Calculated properties

According to TASK, an O vacancy near the SiO2/Si0.75Ge0.25(001) interface, with Si0.75Ge0.25 strained to Si (0.2 Å into the Si0.75Ge0.25 from interface 2, at a site bonded to 2 Si) (remark: one site in one model; shallow levels aren't counted) has a charge state stable throughout the band gap of Si0.75Ge0.25 of 0.00 e. At the HISS level, an O vacancy with added NH near the interface of HfO2/SiO2 on Si0.75Ge0.25(001) strained to Si (0.1 Å into the amorphous SiO2 from interface 1, the upper (001) face of Si0.75Ge0.25 against SiO2) (remark: one site in one model; shallow levels aren't counted) shows a charge state stable throughout the band gap of Si0.75Ge0.25 of 0.00 e.